{"formula": "2H-BaMnO3", "sg": "P63/mmc", "case": "at 4.5 GPa", "xc": "PBEsol", "remark": "not the ground state", "computed band gap [eV]": 0.00}
{"formula": "ZnHfSi2O7", "sg": "C2, no. 5", "xc": "HSE06", "computed smallest direct gap [eV]": 6.064}
{"formula": "alpha-quartz silicon dioxide", "sg": "P3221, no. 154", "xc": "PBE", "energy of formation [eV per atom]": -2.78, "measured": "formation enthalpy -911 kJ/mol (α-quartz, 298 K)"}
{"formula": "NiCu4", "sg": "C2/m", "case": "-3% biaxial strain in the (001) plane", "xc": "WC", "computed band gap [eV]": 0.00, "measured": "unstrained Cu0.8Ni0.2 (alloy): band gap 0 eV (metallic, no gap)"}